Task: estimate the DFT-r2SCAN result for Mg at the Mn position (next to 6 Co and 2 Mn) in Co3Mn4 (R-3, #148) (1 out of 16).
Answer: near-Fermi-level density of states (DOS, window half-width ≈ 0.4 eV) 0.830 states/eV per atom, spin polarization near the Fermi level 42.90 %, net magnetic moment of the simulation cell (spin only) 59.98 μ_B and maximum local spin moment 3.606 μ_B

Task: estimate the BLYP result for IrSi2Ti2 (P4/mbm, #127).
Answer: near-Fermi-level density of states (DOS, window half-width ≈ 0.4 eV) 0.569 states/eV per atom

Q: What does BEEF-vdW give for Sb at the Sn position (site 3 of 3) in Mn6ScSn6 (P6/mmm, #191) (1 out of 18) (remark: doubtful: the average over energy may be far from the value at the Fermi level itself, and can even change the other way)?
A: The near-Fermi-level density of states (DOS, window half-width ≈ 0.4 eV) is 0.531 states/eV per atom and the spin polarization near the Fermi level is -12.53 %.

Task: estimate the HSE12s result for Cu7NiZn4 (P-1, #2).
Answer: near-Fermi-level density of states (DOS, window half-width ≈ 0.4 eV) 0.234 states/eV per atom

Task: estimate the DFT-r2SCAN result for Ta at the Mo position in FeMoO4 (F-43m, #216) (1 out of 4).
Answer: near-Fermi-level density of states (DOS, window half-width ≈ 0.4 eV) 0.324 states/eV per atom, spin polarization near the Fermi level -100 %, net magnetic moment of the simulation cell (spin only) 17 μ_B and maximum local spin moment 3.587 μ_B

Q: What does DFT (LDA) give for Mo2V2Se7Te (Cm)?
A: The near-Fermi-level density of states (DOS, window half-width ≈ 0.4 eV) is 0.315 states/eV per atom, the spin polarization near the Fermi level is -14.93 % and the maximum local spin moment is 1.101 μ_B.

Q: What does DFT-r2SCAN give for Ni at the Mn position in Cu3Au-type MnPt3 (1 out of 8)?
A: The near-Fermi-level density of states (DOS, window half-width ≈ 0.4 eV) is 0.740 states/eV per atom and the maximum local spin moment is 3.986 μ_B.

Task: estimate the DFT-PBEsol result for Ru2Ta2C3 (P-1).
Answer: near-Fermi-level density of states (DOS, window half-width ≈ 0.4 eV) 0.389 states/eV per atom

Q: What does DFT-r2SCAN give for AgAu2Sn (P4/mmm, #123)?
A: The near-Fermi-level density of states (DOS, window half-width ≈ 0.4 eV) is 0.288 states/eV per atom.

Task: estimate the DFT-r2SCAN result for the neutral Y vacancy in Ag6CaY2 (P6/mmm, #191) (calculated in a cell of 27 atoms).
Answer: near-Fermi-level density of states (DOS, window half-width ≈ 0.4 eV) 0.519 states/eV per atom

Q: What does DFT-PBEsol give for Nb at the Re position in a sheet of ReS4Zr (1 out of 6)?
A: The near-Fermi-level density of states (DOS, window half-width ≈ 0.4 eV) is 0.377 states/eV per atom.

Q: What does DFT-HSE06 give for neutral C in an interstitial position in Rh3Ti4 (R-3, #148) (calculated in a cell of 28 atoms)?
A: The near-Fermi-level density of states (DOS, window half-width ≈ 0.4 eV) is 0.647 states/eV per atom.

Task: estimate the DFT-HSE06 result for AgBaGa3 (I4mm, #107).
Answer: near-Fermi-level density of states (DOS, window half-width ≈ 0.4 eV) 0.370 states/eV per atom

Q: What does rMS-RPBEl give for AsCrMoP3 (Cm, #8)?
A: The near-Fermi-level density of states (DOS, window half-width ≈ 0.4 eV) is 0.350 states/eV per atom.

Task: estimate the DFT-r2SCAN result for In substituting for Zn (14-fold site) in Ir4Zn3Si (I4/mmm) (1 in 12).
Answer: near-Fermi-level density of states (DOS, window half-width ≈ 0.4 eV) 0.241 states/eV per atom

Task: estimate the DFT-HSE06 result for the neutral Al vacancy (11-fold site) in Al6CaPd4 (P-6m2, #187) (calculated in a cell of 33 atoms).
Answer: near-Fermi-level density of states (DOS, window half-width ≈ 0.4 eV) 0.315 states/eV per atom